Calculated properties

ScAl (Pm-3m, no. 221), Ar at an interstitial site, lowest-energy site, Ar coordinated by 2 Al and 4 Sc, host Al pushed off lattice sites / r2SCAN / smallest ħω of the three localized Ar modes in a rigid host lattice: 29 meV / ħω_2 of Ar in the frozen host (ω1 ≤ ω2 ≤ ω3): 30 meV / energy of the highest of the three local vibrational modes of Ar in a frozen host lattice: 30 meV
regular Ge-Ge bond with added NH near the interface of nitrided GeO2 on Ge(001), 1.1 Å deep in Ge, measured from interface 2 / r2SCAN (remark: one site in one model; one charge is only metastable; a lower structure may be missing; the defect moves or rebonds away from this site; a nearby site is lower; a lower state of another sort isn't counted; the same calculation in HSE06 missed its lab check) / Fermi energy relative to the Ge VBM at which charge states +1 and 0 are equally stable: -1.06 eV
Ru (Fm-3m, no. 225), under (001)[100] shear, all other stress components relaxed / r2SCAN (remark: past the first instability in r2SCAN) / lowest phonon frequency on a small supercell's q-grid at shear strain γ = 7% (zone-center acoustic modes omitted, negative for an unstable mode): -2.03 THz / lowest phonon frequency on a small supercell's q-grid at shear strain γ = 14% (zone-center acoustic modes omitted, negative for an unstable mode): -4.44 THz / lowest phonon frequency on a small supercell's q-grid at shear strain γ = 21% (zone-center acoustic modes omitted, negative for an unstable mode): -5.48 THz
N vacancy near the interface of Al0.5Ga0.5N strained in-plane to the GaN(0001) lattice, 3.6 Å deep in GaN from interface 2, the N-polar (000-1) face of GaN in contact with Al0.5Ga0.5N, 4-fold Ga coordinated / r2SCAN (remark: one site in one model; one charge is only metastable; the same calculation in HSE06 missed its lab check) / ε(+3/+2) − E_VBM, GaN: -0.05 eV / ε(+3/+1) − E_VBM, GaN: -0.08 eV / ε(+2/+1) − E_VBM, GaN: -0.11 eV / ε(+1/0) − E_VBM, GaN: 2.44 eV / ε(0/-1) − E_VBM, GaN: 2.60 eV
a Ga vacancy near the interface of pseudomorphic Al0.25Ga0.75N on GaN(0001), 1.6 Å into the Al0.25Ga0.75N from interface 1, the Ga face, (0001), of GaN against Al0.25Ga0.75N, at a site bonded to 4 N / HSE06 (remark: one site in one model; a broken-symmetry spin state; this method missed its lab check) / effective correlation energy U (negative for negative-U behavior), charge state 0: 0.71 eV
the gas-phase oxidative addition RhCl(CO) + HBr → RhHBrCl(CO) / ωB97M-V//ωB97X-D3(BJ) / Eckart-barrier tunnelling transmission coefficient at 100 °C for the highest saddle point along the triplet reaction path: 1.2 / Eckart-barrier tunnelling transmission coefficient at 200 °C for the highest saddle point along the triplet reaction path: 1.1 / Eckart-barrier tunnelling transmission coefficient at 300 °C for the highest saddle point along the triplet reaction path: 1.1 / Eckart-barrier tunnelling transmission coefficient at 400 °C for the highest saddle point along the triplet reaction path: 1.1
reaction Ir(hfac)(CO)2* → Ir(CO)2* + hfac* on Ir(111) precovered with 4.3 C2H5 per nm², 1.61 nm² cell, hfac: hexafluoroacetylacetonate / r²SCAN+rVV10//rev-vdW-DF2 (remark: the same calculation in rev-vdW-DF2 missed its lab check on clean surfaces' barriers; the barrier may be too high, as the path starts above the reactants' lowest state) / reaction barrier measured from the adsorbed reactant: 1.92 eV
H at an interstitial site in amorphous In-Si oxide (In:Si = 5:1 at. ratio) / HSE06 (remark: a learned potential made the glass; probably too shallow; leaves out levels buried in the valence band) / site-to-site standard deviation of the filled Kohn-Sham H level, q = -1: 0.23 eV
fluorinated monoclinic HfO2(-111), with 18.3 F per nm², C atom (bonded to 3 H and N; 1.7 Å above the adsorbate-free surface's top heavy atom) of intact adsorbed HfCp(NMe2)3, coverage 0.76 per nm² / r²SCAN on r²SCAN+rVV10 geometries (remark: the surface is metastable, as it has a lower form; a bond of the surface opens) / ground-state q_Bader(C): 0.39 e / q_Bader(C) with the core hole (hole charge included): -0.75 e / screening electrons gained by the adsorbate with the core hole (Bader count, which overstates charge transfer): 0.06
thermal ALD of Rh on Rh(100) from [RhCl(PF3)2]2, then HCOOH, doses: 10 Pa for 2 s then 100 Pa for 10 s, with 5 s purges / a mean-field microkinetic model on rev-vdW-DF2 (worse than guessing on published processes) (remark: this model missed its lab check; self-limited growth; not yet steady) / net Rh loading per cycle at T = 300 °C: 5.2 atoms/nm²
the intermediate in the aqueous cleavage of the W-O bond of WO2(OH)-OWO2OH (a cluster model of WO3) by HCl, 3 further explicit waters, etchant at 1 mol/L, its parts already together, a path on which the metal first binds the new group; at this point: with the bond whole and a new group other than water on the metal / ωB97M-V/SMD//B3LYP-D4 / Wiberg bond index of the W–O bond to the leaving group: 0.82 / IAO-derived charge of the tungsten center: 1.94 e / IAO charge on the leaving O: -0.81 e / Wiberg bond index (WBI) for the new W-Cl bond: 0.61
substitutional Ru on the Cu site at the coincidence-site interface of Al-terminated θ-CuAl2(001) and N-terminated WC-structured TaN(0001), 1 solute per 1.08 nm², 3:15 surface unit cell match, twist angle 15°, TaN strain 0.1% and -3.7% / PBEsol (remark: the same calculation in r2SCAN missed its lab check; an idealized interface, with no sites tried inside the TaN; the fracture surfaces are metastable; the conductor would break within itself first) / Rice-Wang change in work of separation per solute atom, solute on the CuAl2 fracture surface (negative if embrittling): -0.24 eV
MgZn7Se8 (F-43m, no. 216), Ru on the Zn site, ordered alloy, Wyckoff position 4b, coordinated by 4 Se at an average distance of 2.47 Å / DD-RSH-CAM / shortest Ru–Se bond length, q = -1: 2.54 Å / Ru off-site displacement, q = -1: 0.01 Å
aqueous-phase Si–C scission by H3PO4 in the SiF3-CH2SiH3 cluster model of SiC or SiCO, 3 added explicit waters, c(etchant) = 1 mol/L, along the associative path / LC-ωPBE-D3(BJ)/SMD//B3LYP-D4 (remark: this method missed its lab check) / Gibbs free energy barrier at 25 °C (largest rise from the reactants or any preceding minimum): 147.0 kJ/mol / log10 of the pseudo-first-order Eyring rate constant per bond in s⁻¹ at 25 °C and 1 mol/L etchant: -13.0
an extra Co atom in borophosphosilicate glass with three B and two P to 14 Si, charge +1, mean over cells / r²SCAN+rVV10 on r²SCAN geometries (remark: not checked against measurements; the glass is a bond-switching model) / barrier for 10 Å migration out of its deepest site: 1.70 eV
amorphous phase of In-Ga-Zn-O with 4:1:1 cation stoichiometry, 48 In atoms, defect-free, melt-quenched sample 5 / r2SCAN (remark: not checked against measurements; a learned potential made the glass) / standard deviation of per-atom In 1s binding-energy shifts in the initial-state approximation: 0.29 eV / lowest initial-state In 1s BE shift relative to the site average: -0.61 eV / ΔBE_max(In 1s) (initial-state approximation, referenced to the site average): 0.67 eV
fluorinated rutile GeO2 (110) facet (initially 5.6 bridging and 5.6 terminal F/nm²) at a surface uptake of 3.7 HF/nm², 1.07 nm² slab cell / rev-vdW-DF2//r²SCAN+rVV10 (remark: a rebuilt layer, which a real surface needn't reach; sensitive to the slab's thickness) / change in vacuum level on surface modification, aligned to the potential in the slab interior: -0.34 eV
ALD surface step MoF6* + Al* → MoF5* + AlF* on Mo(110) with 14.3 nm⁻² of preadsorbed Al, slab cell with a surface area of 1.12 nm² / RPBE//rev-vdW-DF2 (remark: an adsorbed state may be short-lived; the path may rise further; only an estimate, as no saddle converged) / activation barrier with respect to the separately adsorbed reactants: 0.53 eV
In-Zn-O in the amorphous phase (In:Zn at. ratio 1:1), O atom (bonded to 1 In and 2 Zn; 3.82 Å from the defect) at an O vacancy holding two H (charge +2; as one H on metal and a hydroxyl; the missing O was bonded to 3 In and 1 Zn; nearest metals Zn at 1.8 Å, In at 2.2 Å, In at 2.3 Å, In at 2.8 Å and In at 3.0 Å) / LAK on r²SCAN geometries (remark: such values missed their lab check; a learned potential made the glass) / ¹⁷O quadrupole coupling constant (C_Q): 3.05 MHz
Pt(MeCp)Me3 adsorbed on Si(111), with one CH3 on each top Si atom, intact molecule, surface coverage 0.87 nm^-2 / ωB97M-V//r²SCAN+rVV10 (remark: not checked against measurements) / adsorption energy E_ads (negative = exothermic): -0.54 eV
(0001) face of 4H-SiC fully covered with OH, one on each surface Si atom, ordered monolayer of the aminosilane C12H29NSi (O-H* + R-SiMe2(NMe2) → O-SiMe2R* + HNMe2, R = octyl), areal density 2.44 nm⁻², 1-molecule supercell / r²SCAN+rVV10 on rev-vdW-DF2 geometries (remark: this kind of calculation missed its lab check; on the hexagonally stacked one of this polytype's two terraces; such changes were mostly too negative; the uncoated slab has two close forms, which differ in work function) / vacuum level shift ΔE_vac on coating, excluding band bending: -0.16 eV
amorphous InGaZnO4, In atom (neighbours O at 2.11, 2.15, 2.18, 2.26, 2.27 and 2.51 Å; nearest metal In at 3.16 Å; 5.72 Å from the defect) at an O vacancy holding one H (charge 0; as H on metal; the missing O was bonded to 1 Ga and 2 Zn; nearest metals Zn at 1.8 Å, Ga at 1.9 Å, Zn at 2.0 Å, Zn at 2.7 Å and Zn at 3.3 Å) / LAK on r²SCAN geometries (remark: a learned potential made the glass; it may ionize in a larger cell; this form is never the stable one in HSE06) / s-like net spin within the atom's PAW radius: 0.001 electrons / p-projected spin density integrated over the atomic PAW sphere: 0.000 electrons / d spin density integrated over the atom's PAW sphere: 0.000 electrons
zinc-blende InP (F-43m, no. 216), H–H defect pair (H_i–H_i), charge 0, D2d symmetry, local vibrational mode: the highest of 3, mainly a stretch of H-H / r2SCAN / 1D anharmonic fundamental frequency along this mode: 3871 cm⁻¹ / anharmonic v = 0 → 2 transition wavenumber: 7437 cm⁻¹ / anharmonic fundamental frequency with both H atoms replaced by D: 2800 cm⁻¹ / hydrogen-to-deuterium ratio of anharmonic vibrational wavenumbers: 1.382 / relative anharmonic shift from the harmonic wavenumber: -7.0 %
ZnTe (F-43m) with Sb on 6.25% of the Te sites (1.1×10²¹ cm⁻³), periodic array of neutral dopants, at the undoped r2SCAN+rVV10 lattice, no spin-orbit coupling / HSE06 on r²SCAN geometries (remark: not checked against measurements) / Sb p level center in the VB relative to the VBM: -0.77 eV / bottom of the Sb p level in the valence band (above the valence band edge): -0.77 eV / top of the Sb p level in the valence band above the valence band edge: -0.77 eV / Sb p level filling (valence band): 100 % / share on Sb of the Sb p level in the valence band: 34 %
free-standing ZrO2 slab (parent phase: non-polar orthorhombic Pbcn, orientation: (100), cation layers: 6), orientation given for a 5.0 × 5.6 × 5.2 Å bulk cell, each surface with 1 NH in place of 1 O per 29 Å² / r²SCAN+rVV10 (remark: not checked against measurements; the Pbcn crystal isn't quite a minimum; it may have no barrier to the lower form; sensitive to the arrangement of H; only metastable; the k-mesh can miss a band edge) / energy from the valence band maximum to the vacuum level (average of both surfaces): 5.94 eV / Eea averaged over the two sides: 2.34 eV / calculated Eg (counting any surface states): 3.6 eV
freestanding 1T-HfS2 monolayer with one Cr adatom / r²SCAN+rVV10 (remark: not checked against measurements) / binding energy of the free neutral atom to the sheet (positive if bound): 2.41 eV
the first transition state in the aqueous cleavage of the Si-Ge bond of Si(GeH3)(OH)2-GeH3 (a cluster model of SiGe) by HF with HCl, 3 further explicit waters, etchant at 1 mol/L, its parts already together, associative path; at this point: Si-F forms and H transfer / ωB97M-V/SMD//B3LYP-D4 / IAO-derived charge of the silicon center: 1.08 e / IAO charge on the leaving Ge: 0.20 e
unsupported 6-cation-layer Hf0.5Zr0.5O2 (-111) slab cleaved from the monoclinic P21/c phase, Hf and Zr in alternate planes, with 2 H2O taken up on each face, doped with 2 La for Hf and 1 O vacancy per 44 Å² cell, dopants in the second cation layer at the face with the higher vacuum level before doping / r²SCAN+rVV10 (remark: this method missed its lab check) / segregation energy relative to the film center (negative if favorable): -0.146 eV per La
ligand redistribution TiHF3(g) + BH3(g) → TiH2F2(g) + BH2F(g) / collision-limit rate theory on PW6B95-D3(BJ)//ωB97X-D3(BJ) (remark: not checked against measurements; no saddle was found, and the real rate may be far lower; the pair may be trapped as a complex) / upper bound on log10(k∞/cm³ molecule⁻¹ s⁻¹) at 100 °C: -17.3 / upper bound on log10(k∞/cm³ molecule⁻¹ s⁻¹) at 200 °C: -15.4 / upper bound on log10(k∞/cm³ molecule⁻¹ s⁻¹) at 300 °C: -14.1 / upper bound on log10(k∞/cm³ molecule⁻¹ s⁻¹) at 400 °C: -13.3
isolated W adatom on Cu(100) with 25% Pt in the top layer / PBEsol (remark: the same calculation in r2SCAN+rVV10 missed its lab check on metal adatoms; a lower site may have been missed; the adatom is metastable, as it's lower once it enters or rearranges the surface; functionals disagree on its spin; the added element's arrangement is assumed) / energy change on adsorbing an isolated atom on the surface (negative if bound): -4.799 eV
interstitial O near the orthorhombic Hf0.5Zr0.5O2(100)/amorphous SiO2 interface, d = 0.5 Å into a-SiO2 (interface 2), coordination 1 O + 1 Zr for charge 0 and 1 Hf + 1 Si + 1 Zr for charge -2 / HSE06 (remark: one site in one model; the defect moves or rebonds away from this site; this method missed its lab check) / isotropic part of the 17O hyperfine tensor at the atom with the largest spin, charge state -1: -41.7 MHz
reaction SiH3N(CH3)2* → N(CH3)2* + SiH3* on Ni-terminated δ-Ni2Si(100) (axes b < a < c) precovered with 22.9 Ni per nm², slab cell with a surface area of 1.05 nm² / rev-vdW-DF2 (remark: this method missed its lab check on clean surfaces' barriers; a pose with a barely broken bond is lower; an adsorbed state may be short-lived; it may split as it lands) / reaction barrier measured from the adsorbed reactant: 1.18 eV